{"compound": "Ge4TeS3", "space_group": "Pm-3m", "method": "RPBE", "remark": "doubtful: the cell and its end members may not have kept one structure", "energy of mixing from GeS and GeTe in the Fm-3m structure [meV/atom]": 81.64}